1. monoclinic ZrO2 (space group P2_1/c), K on the Zr site (K_Zr), in the growth that favours it most, with chemical potentials relative to the elements of -2.17 eV for K and -9.04 eV for Zr: r2SCAN with HSE06 band edges (remark: not checked against measurements) formation energy E_f of the defect with charge +1 for a Fermi level at the top of the valence band 4.58 eV
2. ordered inverse spinel Zn2SnO4 (space group P4_122), B on the Sn site (B_Sn), in the growth that favours it most, with chemical potentials relative to the elements of -5 eV for B and -3.41 eV for Sn: r2SCAN with HSE06 band edges (remark: not checked against measurements) formation energy E_f of the defect with charge +2 for a Fermi level at the top of the valence band 1.21 eV, formation energy E_f of the defect with charge +1 for a Fermi level at the top of the valence band 2.19 eV, formation energy E_f of the defect with charge -1 for a Fermi level at the top of the valence band 4.45 eV, formation energy (EF = Eg/2) 2.81 eV
3. cubic ordered Ga0.25Al0.75P (space group P-43m), W on the Ga site (W_Ga), an ordered alloy, in the growth that favours it most, with chemical potentials relative to the elements of 0 eV for W and -0.21 eV for Ga: r2SCAN with HSE06 band edges (remark: the defect may not keep this charge in a larger cell; an unsure finite-size correction; not checked against measurements) formation energy E_f of the defect with charge +3 for a Fermi level at the top of the valence band 1.95 eV
4. cubic ordered In0.25Al0.75P (space group P-43m), La on the Al site (La_Al), an ordered alloy, in the growth that favours it most, with chemical potentials relative to the elements of -3.45 eV for La and -1.32 eV for Al: r2SCAN with HSE06 band edges (remark: not converged with the cell's size; the defect may not keep this charge in a larger cell; not checked against measurements) formation energy E_f of the defect with charge +2 for a Fermi level at the top of the valence band 2.68 eV, formation energy E_f of the defect with charge -1 for a Fermi level at the top of the valence band 5.13 eV, formation energy E_f of the defect with charge -2 for a Fermi level at the top of the valence band 8.12 eV
5. cubic SrTiO3, Ir on the Ti site (Ir_Ti), with the pure elements as reservoirs: HSE (remark: not converged with the cell's size; a hybrid suits this metal reservoir poorly; not checked against measurements) formation energy E_f of the defect with charge +3 for a Fermi level at the top of the valence band 4.50 eV
6. HfZrO4 (space group P21), Rh on Zr's site, an ordered alloy, in the growth that favours it most, with chemical potentials relative to the elements of -0.32 eV for Rh and -8.68 eV for Zr: r2SCAN with HSE06 band edges (remark: not checked against measurements) formation energy E_f of the defect with charge +2 for a Fermi level at the top of the valence band -0.49 eV, formation energy E_f of the defect with charge +1 for a Fermi level at the top of the valence band 0.31 eV, formation energy E_f of the defect with charge 0 for a Fermi level at the top of the valence band 1.65 eV, formation energy E_f of the defect with charge -1 for a Fermi level at the top of the valence band 3.73 eV, formation energy E_f of the defect with charge -2 for a Fermi level at the top of the valence band 7.33 eV, formation energy E_f of the defect with charge -3 for a Fermi level at the top of the valence band 11.34 eV
7. normal spinel MgAl2O4, Gd on the Mg site (Gd_Mg), in the growth that favours it most, with chemical potentials relative to the elements of -1.64 eV for Gd and -0.8 eV for Mg: r2SCAN with HSE06 band edges + a polaron self-interaction correction (remark: the guest's 4f shell is frozen; not checked against measurements) formation energy E_f of the defect with charge 0 for a Fermi level at the top of the valence band 4.03 eV
8. Dy2O3 (space group Ia-3), Zn on Dy's site, on the 8a site with 6 O neighbours at a mean 2.28 Å, in the growth that favours it most, with chemical potentials relative to the elements of -2.18 eV for Zn and -7.83 eV for Dy: r2SCAN with HSE06 band edges (remark: the guest's 4f shell is frozen; not checked against measurements) formation energy E_f of the defect with charge -2 for a Fermi level at the top of the valence band 9.56 eV